First-principles data

[DFT-r2SCAN] HfTaNbC₃ [P3m1], (112̄0) in-plane biaxial strain of +1.2%: perpendicular strain ε⊥ along the (112̄0) normal = -0.679 %
[DFT-r2SCAN] MgAgCl₃ [P3̄1m], (112̄0) in-plane biaxial strain of +1.2%: perpendicular strain ε⊥ along the (112̄0) normal = -0.817 %